Calculated properties

According to r2SCAN+SOC, a (11-20) slab of FrCrSe2 (R3m) (thickness t = 3.9 Å) has a surface energy of 0.19 J/m².
At the r²SCAN level, a (110) slab of VNiGe (Pnma) (thickness t = 7.7 Å) shows a surface energy of 2.16 J/m².